{"formula": "Cu2Zn2O3", "sg": "#7", "xc": "r²SCAN", "net magnetic moment [μB per atom]": 0.00}
{"formula": "molybdenum oxide dibromide (MoOBr2)", "sg": "#15", "xc": "r2SCAN+U+rVV10", "net magnetic moment [μB per atom]": 0.50}
{"formula": "Zr2AgSi", "sg": "#139", "xc": "r²SCAN", "net magnetic moment [μB per atom]": 0.00}
{"formula": "trirutile-type nickel tantalate", "xc": "r2SCAN+U", "net magnetic moment [μB per atom]": 0.00}
{"formula": "CsNa2YBi2", "sg": "#1", "xc": "r²SCAN", "net magnetic moment [μB per atom]": 0.00}
{"formula": "LiLa3HfTiO9", "sg": "#14", "xc": "r²SCAN", "net magnetic moment [μB per atom]": 0.00}
{"formula": "MgVCrCuZnSn", "sg": "#12", "xc": "r²SCAN", "net magnetic moment [μB per atom]": 0.00}
{"formula": "K8SrCdW4ReO20(AsO4)", "sg": "#1", "xc": "HSE06", "net magnetic moment [μB per atom]": 0.00}